DFT results

| Formula | Case | Method | Remark | Solution energy (taking up bixbyite In2O3 and giving off monoclinic HfO2) [eV per In] | Change on doping in the vacuum-level step (face near the dopants minus far face) [eV] |
|---|---|---|---|---|---|
| unsupported (001) nanosheet comprising 6 cationic layers of m-HfO2 (P21/c) | dopants in the second cation layer: 2 In for Hf and 1 O vacancy in a bare 2×1 cell of 53 Å² | PBEsol on r²SCAN+rVV10 geometries | not checked against measurements | 0.876 | 0.34 |